First-principles data

1. rhombohedral ZnSnF6 (zinc hexafluorostannate) (R-3): HSE06 (remark: doubtful: it includes the strain energy of another functional's geometry) formation energy -2.57 eV/atom
2. rhombohedral GaCu2AgSc4 (R-3m): PBEsol bulk modulus 94 GPa
3. tetragonal ZrTiCrN3 (I4mm): PBEsol volume 10.1 Å³/atom
4. orthorhombic GaSc5N6 (Pmmm), O atom occupying a N lattice site (O_N) (site 2 of 4), 1 in every 24 substituted: HSE06 theoretical widest gap near the Fermi level 1.347 eV, theoretical gap between filled and empty levels 0.000 eV
5. hexagonal Pb3La5S (P63/mcm), neutral H at an interstitial site (H_i), supercell of 36 atoms: r2SCAN largest shift of a host atom 0.222 Å
6. orthorhombic CuZrSi (Pnma): vdW-DF3-opt2 (remark: doubtful: it includes the strain energy of another functional's geometry) formation energy -0.69 eV/atom
7. Fe2CoNi (R3m), (11-20) surface, 7.4 Å film: HSE06 (remark: doubtful: the cells may differ in a second way, such as a distortion that only some of them made, so their differences needn't come from the stated change) density of states within about 0.2 eV of the Fermi level 0.217 states/eV per atom, spin polarisation near the Fermi level 9.89 %
8. tetragonal Cu2SrAs2(1 0 0) surface (P4/nmm), 10.6 Å thick film: r2SCAN surface energy 0.78 J/m2
9. Cu3Au-type InNi3: PBEsol+DMFT largest lasting moment of a d shell in the paramagnet 0.196 μB, largest instantaneous moment of a d shell 0.999 μB
10. cubic NiIrTiSc (F-43m), neutral Sc antisite on the Ir site (Sc_Ir), supercell of 32 atoms: r2SCAN mean outward shift of the defect site's first shell of neighbours 0.100 Å, largest shift of a host atom 0.130 Å
11. tetragonal Sn4CdTe5(1 0 0) surface (I4/m), 19.7 Å thick film: optB86b-vdW work function 4.39 eV
12. cubic TlAt (thallium(I) astatide) (Fm-3m), (0 0 1) slab, 3.5 Å thick film: r²SCAN+rVV10+SOC surface energy 0.20 J/m2
13. orthorhombic copper germanium selenide (Imm2): r2SCAN lattice constant a 3.986 Å, lattice constant b 11.73 Å, lattice constant c 5.541 Å, density 5.600 g/cm³, mean distance to the nearest neighbour 2.386 Å, shortest distance between two atoms 2.375 Å; vs lab value: a = 5.589, c = 5.485 Å (298 K, on the paper's own axes), density = 5.57 g/cm³
14. monoclinic Al2PSb (Cm), As atom occupying a Sb lattice site (As_Sb) (site 1 of 3), x_As = 16.7%: HSE06 lattice constant a 13.53 Å, lattice constant b 4.082 Å, lattice constant c 11.54 Å, mean distance from the doped site to its 4 nearest neighbours 2.463 Å, change in volume per atom -2.093 %
15. tetragonal Ru3Nb2Ca (P4/mmm): HISS density of states within about 0.4 eV of the Fermi level 0.394 states/eV per atom
16. tetragonal CuPtCo(1 0 0) surface (I4mm), 4.0 Å thick film: PBEsol surface energy 2.30 J/m2